HSE06 ΔSCF on r²SCAN geometries run on m-ZrO2, substitutional arsenic on the zirconium site, charge -1, atom: O with 3 Zr at 2.09 to 2.15 Å and 1 As at 2.64 Å, 2.6 Å from the defect (remark: such values missed their lab check) finished: O 1s XPS chemical shift vs. the equivalent site in the defect-free crystal = -0.83 eV, O 1s XPS chemical shift vs. the mean of all oxygen sites in the defect-free crystal = -0.58 eV